Calculated properties

Compound & System & Method & Remark & Result \\
\hline
Pca2_1 Hf0.5Zr0.5O2 (111) slab in vacuum (3 cation layers) & polar axis c, Hf and Zr in alternate planes, with 1 × (F⁻ added on the positive face and O replaced by F on the negative face) per 45 Å² cell & one-shot HSE06 on r²SCAN+rVV10 orbitals and geometries & not checked against measurements & surface energy (mean of both faces, relative to the crystal and free HF and H2O at 0 K) 0.76 J/m2; energy relative to the bulk monoclinic (P21/c) phase and free HF and H2O at 0 K 427.0 meV per cation; energy of the crystal that it was cut from relative to the bulk monoclinic (P21/c) phase 66.1 meV per cation; energy change from the bare film (per pair of charges put on the faces, taking up HF and giving off H2O, negative if favorable) -2.679 eV; change in ionisation energy from the bare film (from the bulk band edge, mean of both faces) 0.12 eV \\
a free-standing (001) film of 6 cation layers cut from monoclinic (P21/c) HfO2 & in-plane lattice relaxed, with areas as cut, bare & HSE06 on r²SCAN+rVV10 geometries & not checked against measurements & surface energy (mean of both faces) 1.40 J/m2; energy relative to the bulk monoclinic (P21/c) phase 383.2 meV per cation; magnitude of the difference between its faces' vacuum levels 0.00 eV \\
unsupported (-111) nanosheet comprising 5 cationic layers of m-ZrO2 (P21/c) & with 2 × (O replaced by NH) on each face per 44 Å² cell & r²SCAN on r²SCAN+rVV10 geometries & not checked against measurements & surface energy (mean of both faces, relative to the crystal and free NH3 and H2O at 0 K) 1.88 J/m2; energy relative to the bulk monoclinic (P21/c) phase and free NH3 and H2O at 0 K 521.7 meV per cation; energy change from the bare film (per O replaced by NH, taking up NH3 and giving off H2O, negative if favorable) 1.030 eV \\